formula, symmetry, system, theory, remark, energy relative to the most stable terrace site [eV]
Al, Fm-3m, "adsorbed atomic H on the (111) surface, unreconstructed, with the B step (close-packed, with a triangular microfacet), on the vicinal (332) surface with terraces 13.1 Å wide, one H per 8.5 Å of step, with H at the step, bonded to 1 Al of the step's edge", DFT (PBEsol), not checked against measurements, -0.14
Ir (iridium), Fm-3m, "adsorbed atomic H on the (111) surface, unreconstructed, with the B step (close-packed, with a triangular microfacet), on the vicinal (332) surface with terraces 12.5 Å wide, one H per 8.1 Å of step, with H in the terrace's middle, in an fcc hollow, bonded to 3 Ir of the terrace", r2SCAN+rVV10 on rescaled PBEsol geometries, not checked against measurements, 0.08
Cu (copper), Fm-3m, "adsorbed atomic P on the (111) surface, unreconstructed, with the A step (close-packed, with a square microfacet), on the vicinal (557) surface with terraces 12.4 Å wide, one P per 7.6 Å of step, with P in the terrace's middle, in an hcp hollow, bonded to 3 Cu of the terrace", RPBE on rescaled PBEsol geometries, not checked against measurements, 0.07
Ru (ruthenium metal), P6_3/mmc, "adsorbed atomic P on the (0001) surface, unreconstructed, with the A step (close-packed, with a square microfacet), on the vicinal (01-19) surface with terraces 10.5 Å wide on average, between A and B steps in turn, one P per 8.1 Å of step, with P at the step, bonded to 2 Ru of the step's foot, 2 Ru of the step's edge and 1 Ru of the terrace", r2SCAN+rVV10 on rescaled PBEsol geometries, not checked against measurements, -0.77